Computed values

hexagonal FePt5(10-10) (P-62m), 4.1 Å thick film
functional: DFT (PBEsol)
surface energy: 2.4 J/m2

monoclinic HgPb2Br4(110) (C2/m), 12.7 Å thick film
functional: hybrid DFT (HSE06)
remark: doubtful: it includes the strain energy of another functional's geometry
surface energy: 0.1 J/m2

tetragonal LaIrGeN(100) (P4/nmm), 12.1 Å thick film
functional: vdW-DF3-opt2
remark: doubtful: it includes the strain energy of another functional's geometry
surface energy: 1.4 J/m2

monoclinic La2MnNiO6(010), 5.4 Å thick film
functional: r2SCAN+rVV10
surface energy: 1.6 J/m2